HSEsol run on nickel metasilicate (R3̄), constrained to the NiGeO₃ lattice finished: calculated bandgap = 4.70 eV
HSE06 hybrid DFT run on GaAlBAs3 (Imm2) finished: calculated bandgap = 1.46 eV